Calculated properties

compound; case; theory; remark; result
interstitial O in amorphous In-Ga-Zn-O with an In:Ga:Zn atomic ratio of 2:1:1; site with a peroxide configuration at q = 0, O–Ga = 2.09 Å and O–In = 2.29 Å on one O, O–In = 2.18 and 2.19 Å on the other; r2SCAN meta-GGA; "a learned potential made the glass; not checked against measurements, and a related check on crystals missed; the RPA puts such levels lower in energy; one site in one model"; transition level below conduction band (0/-2) 0.59 eV
Si–O bond cleavage in the silicon oxynitride cluster model Si(NH2)3-OSiH3 by HF together with H3O⁺ in aqueous solution; 3 additional explicit water molecules, 1 M preassociated etchant, associative pathway; ωB97M-V/SMD//B3LYP-D4; this method missed its lab check; "Gibbs energy of the reactant complex relative to the separated reactants (25 °C) -33.6 kJ/mol; Gibbs energy of the first transition state relative to the separated reactants (Si-F forms and 2 H transfers, 25 °C) -21.0 kJ/mol; Gibbs energy of the first intermediate relative to the separated reactants (adduct, 25 °C) -65.1 kJ/mol; Gibbs energy of the second intermediate relative to the separated reactants (adduct, 25 °C) -113.1 kJ/mol; Gibbs energy of the third transition state relative to the separated reactants (Si-O forms, 25 °C) -79.4 kJ/mol; Gibbs energy of the third intermediate relative to the separated reactants (adduct, 25 °C) -106.9 kJ/mol"
the 180° domain wall on (010) in polar orthorhombic (Pca21) ZrO2; with the tetragonal pattern kept and the polar layers in register, strained across the polar axis by 0% along a and -1.5% along b; r²SCAN+rVV10; not checked against measurements; "wall energy 354.7 mJ/m²; barrier for the whole wall to move one step (with oxygen staying in its cation tetrahedron) 26.7 mJ/m²; field that removes the barrier for the whole wall to move at 0 K (with oxygen staying in its cation tetrahedron) 1.9 MV/cm; change in polarization across the wall (with oxygen staying in its cation tetrahedron) 113.4 μC/cm²; expansion across the wall 12 pm"
the reaction Si(CH3)(CHCH2)* → SiCH3* + CH2CH* on Cu(111); -; rev-vdW-DF2; not checked against measurements; reaction energy (each species adsorbed separately) 0.65 eV
second intermediate in the aqueous cleavage of the Si-N bond of Si(NHSiH3)2F-NHSiH3 (a cluster model of silicon nitride) by HF with HCl; "3 further explicit waters, etchant at 1 mol/L, its parts already together, associative path; at this point: adduct"; B3LYP-D4/C-PCM; -; Si-N distance (bond to the leaving group) 1.843 Å
zinc blende AlN co-doped with 8.33% Zn and 8.33% Si on the cation sites; no applied stress, one SQS realization with cell contents Al40Zn4Si4N48; r²SCAN+rVV10; -; "effective coordination number of N 3.9; mean bond length of N 1.879 Å"
the reaction star-C4* → CCC* + C* on Al-terminated θ-CuAl2(001); star-C4: three bare carbon atoms around a fourth; optB88-vdW//rev-vdW-DF2; "the same calculation in rev-vdW-DF2 missed its lab check; the surface itself rearranges"; activation barrier from the adsorbed reactant 0.57 eV
amorphous InGaZnO4 of low density (4.75 g/cm³); "O atom (bonded to 1 In and 2 Zn; 2.84 Å from the defect) at an O vacancy holding one H (charge -1; as H on metal; the missing O was bonded to 1 Ga and 2 Zn; nearest metals Ga at 1.8 Å, Zn at 2.3 Å, Zn at 2.7 Å, In at 3.1 Å and Ga at 3.8 Å)"; r2SCAN meta-GGA; "not checked against measurements; a learned potential made the glass; metals trap two of the electrons, and in HSE06 such forms are almost never as stable as charge +1; without the cell's charged background, about 0.2 eV higher per unit of positive charge; with the core hole its sign may differ"; "initial-state O 1s binding-energy shift (relative to its element's mean in the defect-free film) -0.14 eV; initial-state O 1s binding-energy shift (relative to the same atom without the defect) 0.40 eV"